Calculated properties

Fe2Co3Ga (P-3m1); r2SCAN; shear modulus μ 112 GPa; elastic modulus (E) 284 GPa
YAu8Al4 (I4/mmm); r2SCAN; shear modulus μ 31 GPa; elastic modulus (E) 86 GPa
ZrNbAg (P4/nmm); r2SCAN; shear modulus μ 45 GPa; elastic modulus (E) 120 GPa
gamma-Bi2MoO6; r2SCAN; shear modulus μ 46 GPa; elastic modulus (E) 103 GPa
LiNbO3-type FeScO3; r2SCAN+U; shear modulus μ 85 GPa; elastic modulus (E) 224 GPa
AgAuO2 (P21/c); r2SCAN; shear modulus μ 21 GPa; elastic modulus (E) 58 GPa
Fe6Ga (R-3m); r2SCAN; shear modulus μ 71 GPa; elastic modulus (E) 186 GPa
Sc9Cd3O2 (P-3m1); r2SCAN; shear modulus μ 52 GPa; elastic modulus (E) 129 GPa
Ba3Pd6Pb5 (Immm); PBEsol; shear modulus μ 20 GPa; elastic modulus (E) 55 GPa
ordered ZrSe1.5S0.5 (Pm); r2SCAN+rVV10; shear modulus μ 24 GPa; elastic modulus (E) 58 GPa
BaAs2O6 (C2/c); r2SCAN; shear modulus μ 36 GPa; elastic modulus (E) 93 GPa
M′-type neodymium tantalate; r2SCAN; shear modulus μ 72 GPa; elastic modulus (E) 187 GPa